Formula, Symmetry, System, Theory, Remark, Result
hexagonal close-packed ruthenium metal, -, "O in an interstitial position, in the lowest form on its migration path", GGA-PBEsol, this method missed its lab check, relaxation volume 10.7 Å³
c-elemental silicon, -, "C in an interstitial position adjacent to a substitutional N impurity, in its lowest form at each charge", r²SCAN, -, "relaxation volume (charge +1, Fermi level at the valence band top) -18.1 Å³; relaxation volume (charge +1, Fermi level at the conduction band bottom) -20.9 Å³; slope of the formation energy with tensile biaxial strain in the (001) plane (charge +1, Fermi level at the valence band top, minimum over orientations) 46 meV/%; slope of the formation energy with tensile biaxial strain in the (001) plane (charge +1, Fermi level at the valence band top, maximum over orientations) 323 meV/%; slope of the formation energy with tensile strain under uniaxial stress along [110] (charge +1, Fermi level at the valence band top, minimum over orientations) 9 meV/%; slope of the formation energy with tensile strain under uniaxial stress along [110] (charge +1, Fermi level at the valence band top, maximum over orientations) 219 meV/%"
IrSi, Pnma, "interstitial H, another low site, H next to 3 Ir and 2 Si, 1.75 Å from the nearest ideal Ir site", r²SCAN, "rough, from a coarse k-mesh", relaxation volume 2.7 Å³
m-hafnium dioxide, -, "Ti-on-Hf substitution adjacent to a C-on-O substitution, in its lowest form at each charge", DD-r2SCAN, not checked against measurements, "relaxation volume (charge +2, Fermi level at the valence band top) -3.3 Å³; relaxation volume (charge +2, Fermi level at the conduction band bottom) -0.8 Å³; slope of the formation energy with tensile biaxial strain in the (001) plane (charge +2, Fermi level at the valence band top) 57 meV/%; slope of the formation energy with tensile strain under uniaxial stress along [100] (charge +2, Fermi level at the valence band top) 15 meV/%"
4H-carborundum, -, "Se-on-C substitution, in its lowest form at each charge", HSE06, not checked against measurements, "relaxation volume (charge +2, Fermi level at the valence band top) 13.0 Å³; relaxation volume (charge +2, Fermi level at the conduction band bottom) 13.8 Å³; slope of the formation energy with tensile biaxial strain in the (001) plane (charge +2, Fermi level at the valence band top) -415 meV/%; slope of the formation energy with tensile strain under uniaxial stress along [100] (charge +2, Fermi level at the valence band top) -164 meV/%"
wurtzite GaN, P63mc, "K on Ga's site, in its lowest form at each charge", r²SCAN, the spin is unsure; not checked against measurements, "relaxation volume (charge 0) 14.8 Å³; slope of the formation energy with tensile biaxial strain in the (001) plane (charge 0) -297 meV/%; slope of the formation energy with tensile strain under uniaxial stress along [100] (charge 0, minimum over orientations) -100 meV/%; slope of the formation energy with tensile strain under uniaxial stress along [100] (charge 0, maximum over orientations) -100 meV/%"
bixbyite indium sesquioxide, "Ia-3, no. 206", "Br-on-O substitution, in its lowest form at each charge", DD-r2SCAN, not checked against measurements, "relaxation volume (charge +3, Fermi level at the valence band top) 19.8 Å³; relaxation volume (charge +3, Fermi level at the conduction band bottom) 36.9 Å³; slope of the formation energy with tensile biaxial strain in the (001) plane (charge +3, Fermi level at the valence band top, minimum over orientations) -279 meV/%; slope of the formation energy with tensile biaxial strain in the (001) plane (charge +3, Fermi level at the valence band top, maximum over orientations) -152 meV/%; slope of the formation energy with tensile strain under uniaxial stress along [110] (charge +3, Fermi level at the valence band top, minimum over orientations) -102 meV/%; slope of the formation energy with tensile strain under uniaxial stress along [110] (charge +3, Fermi level at the valence band top, maximum over orientations) -25 meV/%"
monoclinic ZrO2, P21/c, "Rh on Zr's site, in its lowest form at each charge", r²SCAN, not checked against measurements, "relaxation volume (charge -3, Fermi level at the valence band top) 8.0 Å³; relaxation volume (charge -3, Fermi level at the conduction band bottom) 7.6 Å³; slope of the formation energy with tensile biaxial strain in the (001) plane (charge -3, Fermi level at the valence band top) -249 meV/%; slope of the formation energy with tensile strain under uniaxial stress along [100] (charge -3, Fermi level at the valence band top) -138 meV/%"
zinc-blende Si0.5Ge0.5, -, "Os-on-Si substitution, an ordered alloy, in its lowest form at each charge", DD-r2SCAN, the same atoms are lower as another defect; not checked against measurements, relaxation volume (charge 0) 0.3 Å³; slope of the formation energy with tensile biaxial strain in the (001) plane (charge 0) -2 meV/%; slope of the formation energy with tensile strain under uniaxial stress along [110] (charge 0) -1 meV/%
cubic Sc2O3, Ia-3, "vacancy of Sc next to interstitial H, in its lowest form at each charge", DD-r2SCAN, the pair may not be bound; not checked against measurements, "relaxation volume (charge -4, Fermi level at the valence band top) 15.9 Å³; relaxation volume (charge -4, Fermi level at the conduction band bottom) 10.7 Å³; slope of the formation energy with tensile biaxial strain in the (001) plane (charge -4, Fermi level at the valence band top) -211 meV/%; slope of the formation energy with tensile strain under uniaxial stress along [110] (charge -4, Fermi level at the valence band top, minimum over orientations) -111 meV/%; slope of the formation energy with tensile strain under uniaxial stress along [110] (charge -4, Fermi level at the valence band top, maximum over orientations) -52 meV/%"
hafnon (hafnium orthosilicate), -, "H in an interstitial position, in the lowest form on its migration path", r²SCAN, not checked against measurements, "relaxation volume (charge +1, Fermi level at the valence band top) 1.8 Å³; relaxation volume (charge +1, Fermi level at the conduction band bottom) 5.8 Å³"
boron nitride (BN), "F-43m, no. 216", "O-on-N substitution adjacent to a C-on-N substitution, in its lowest form at each charge", r²SCAN, not checked against measurements, "relaxation volume (charge +1, Fermi level at the valence band top) 2.5 Å³; relaxation volume (charge +1, Fermi level at the conduction band bottom) 3.0 Å³; slope of the formation energy with tensile biaxial strain in the (001) plane (charge +1, Fermi level at the valence band top, minimum over orientations) -122 meV/%; slope of the formation energy with tensile biaxial strain in the (001) plane (charge +1, Fermi level at the valence band top, maximum over orientations) -55 meV/%; slope of the formation energy with tensile strain under uniaxial stress along [110] (charge +1, Fermi level at the valence band top, minimum over orientations) -68 meV/%; slope of the formation energy with tensile strain under uniaxial stress along [110] (charge +1, Fermi level at the valence band top, maximum over orientations) -2 meV/%"
α-aluminium oxide, -, "Ag-on-Al substitution, in its lowest form at each charge", r²SCAN, not checked against measurements, "relaxation volume (charge -1, Fermi level at the valence band top) 11.9 Å³; relaxation volume (charge -1, Fermi level at the conduction band bottom) 3.9 Å³"
theta-CuAl2, I4/mcm, Fe on Al's site, r²SCAN, not checked against measurements, relaxation volume -4.2 Å³; local moment on the solute 2.9 μB; change in the total moment from the defect 3.0 μB; slope of the formation energy with tensile biaxial strain in the (001) plane 7 meV/%; slope of the formation energy with tensile strain under uniaxial stress along [100] 2 meV/%
InGaZnO4, P2/m, "interstitial Li, with its cations ordered, in the lowest form on its migration path", GGA-PBEsol, a rival form or path lies close; not checked against measurements, "relaxation volume (charge +1, Fermi level at the valence band top) 6.1 Å³; relaxation volume (charge +1, Fermi level at the conduction band bottom) 9.5 Å³"
2H-aluminium nitride, -, "Ti-on-Al substitution adjacent to a C-on-N substitution, in its lowest form at each charge", r²SCAN, not checked against measurements, relaxation volume (charge 0) 5.9 Å³; slope of the formation energy with tensile biaxial strain in the (001) plane (charge 0) -181 meV/%; slope of the formation energy with tensile strain under uniaxial stress along [100] (charge 0) -65 meV/%
titanium trialuminide (TiAl3), "I4/mmm, no. 139", "one H atom captured by the Ti monovacancy, H next to 1 Ti and 3 Al", r²SCAN, "rough, from a coarse k-mesh", relaxation volume -1.2 Å³
α-quartz silicon dioxide, "P3221, no. 154", "H in an interstitial position adjacent to a F-on-O substitution, in its lowest form at each charge", r²SCAN, not checked against measurements, "relaxation volume (charge 0) 26.2 Å³; slope of the formation energy with tensile biaxial strain in the (001) plane (charge 0) -117 meV/%; slope of the formation energy with tensile strain under uniaxial stress along [100] (charge 0, minimum over orientations) -70 meV/%; slope of the formation energy with tensile strain under uniaxial stress along [100] (charge 0, maximum over orientations) -21 meV/%"
Ag, Fm-3m, Si on Ag's site, GGA-PBEsol, this method missed its lab check, relaxation volume -1.9 Å³; slope of the formation energy with tensile biaxial strain in the (111) plane 16 meV/%; slope of the formation energy with tensile strain under uniaxial stress along [100] 2 meV/%
beta-gallia, -, "Mg-on-Ga substitution adjacent to a C-on-O substitution, in its lowest form at each charge", HSE06, the pair may not be bound; not checked against measurements, "relaxation volume (charge -1, Fermi level at the valence band top) 8.9 Å³; relaxation volume (charge -1, Fermi level at the conduction band bottom) 1.5 Å³; slope of the formation energy with tensile biaxial strain in the (001) plane (charge -1, Fermi level at the valence band top) -308 meV/%; slope of the formation energy with tensile strain under uniaxial stress along [100] (charge -1, Fermi level at the valence band top) -136 meV/%"
Al, Fm-3m, Zn on Al's site, RPBE, the same calculation in PBEsol missed its lab check, relaxation volume -0.8 Å³; slope of the formation energy with tensile biaxial strain in the (111) plane 4 meV/%; slope of the formation energy with tensile strain under uniaxial stress along [100] 1 meV/%
fluorite-type nickel disilicide, -, Zr-on-Ni substitution, RPBE, not checked against measurements, relaxation volume 22.2 Å³; slope of the formation energy with tensile biaxial strain in the (001) plane -111 meV/%; slope of the formation energy with tensile strain under uniaxial stress along [100] -33 meV/%
rhombohedral perovskite lanthanum aluminum oxide, -, "La vacancy defect, in its lowest form at each charge", HSEsol, "rough, as the host's stress is far from linear; not checked against measurements", "relaxation volume (charge -3, Fermi level at the valence band top) 0.1 Å³; relaxation volume (charge -3, Fermi level at the conduction band bottom) 5.4 Å³; slope of the formation energy with tensile biaxial strain in the (001) plane (charge -3, Fermi level at the valence band top) 53 meV/%; slope of the formation energy with tensile strain under uniaxial stress along [100] (charge -3, Fermi level at the valence band top) 10 meV/%"
titanium monosilicide (TiSi), "Pnma, no. 62", "interstitial O diffusion, at the highest saddle for diffusion along [010], O next to 1 Si and 2 Ti", r²SCAN, "rough, from a coarse k-mesh", relaxation volume 11.4 Å³
metallic rhodium (Rh), "Fm-3m, no. 225", substitutional Sc impurity, RPBE, the same calculation in PBEsol missed its lab check, relaxation volume 4.5 Å³; slope of the formation energy with tensile biaxial strain in the (111) plane -100 meV/%; slope of the formation energy with tensile strain under uniaxial stress along [100] -27 meV/%
nickel monosilicide (NiSi), "Pnma, no. 62", Fe-on-Si substitution, r²SCAN, -, relaxation volume (192-site supercell) 0.8 Å³; distance from the defect atom to the nearest Ni atom 2.40 Å; displacement of the Fe defect atom from the center of its site 0.16 Å; Bader charge of the Fe defect atom 0.58 e; local magnetic moment of the Fe defect atom along the cell's 3.17 μB
cuprite (dicopper oxide), -, "Zn-on-Cu substitution, in its lowest form at each charge", HSEsol, not checked against measurements, "relaxation volume (charge +1, Fermi level at the valence band top) 2.8 Å³; relaxation volume (charge +1, Fermi level at the conduction band bottom) 6.5 Å³; slope of the formation energy with tensile biaxial strain in the (001) plane (charge +1, Fermi level at the valence band top) -6 meV/%; slope of the formation energy with tensile strain under uniaxial stress along [110] (charge +1, Fermi level at the valence band top, minimum over orientations) -8 meV/%; slope of the formation energy with tensile strain under uniaxial stress along [110] (charge +1, Fermi level at the valence band top, maximum over orientations) 5 meV/%"
W, Im-3m, S on W's site, GGA-PBEsol, this method missed its lab check, relaxation volume -1.8 Å³; slope of the formation energy with tensile biaxial strain in the (110) plane (minimum over orientations) 40 meV/%; slope of the formation energy with tensile biaxial strain in the (110) plane (maximum over orientations) 46 meV/%; slope of the formation energy with tensile strain under uniaxial stress along [100] (minimum over orientations) 13 meV/%; slope of the formation energy with tensile strain under uniaxial stress along [100] (maximum over orientations) 21 meV/%
beta-trisilicon tetranitride, "P63/m, no. 176", "Sn-on-Si substitution, in its lowest form at each charge", DD-r2SCAN, not checked against measurements, "relaxation volume (charge 0) 11.4 Å³; slope of the formation energy with tensile biaxial strain in the (001) plane (charge 0) -282 meV/%; slope of the formation energy with tensile strain under uniaxial stress along [100] (charge 0, minimum over orientations) -103 meV/%; slope of the formation energy with tensile strain under uniaxial stress along [100] (charge 0, maximum over orientations) -62 meV/%"
θ-TaN, P-6m2, Si on Ta's site, r²SCAN, a doubtful electronic state; not checked against measurements, relaxation volume -1.4 Å³; slope of the formation energy with tensile biaxial strain in the (001) plane 157 meV/%; slope of the formation energy with tensile strain under uniaxial stress along [100] 56 meV/%
rhodium aluminide (RhAl), "Pm-3m, no. 221", off-center substitutional H at the Rh site, r²SCAN, -, relaxation volume (216-site supercell) -2.0 Å³; distance from the defect atom to the nearest Rh atom 1.63 Å; displacement of the H defect atom from the center of its site 1.35 Å; Bader charge of the H defect atom -0.52 e
B2 nickel monoaluminide, -, Cd-on-Ni substitution, r²SCAN, not checked against measurements, relaxation volume 11.5 Å³; slope of the formation energy with tensile biaxial strain in the (001) plane -92 meV/%; slope of the formation energy with tensile strain under uniaxial stress along [100] -28 meV/%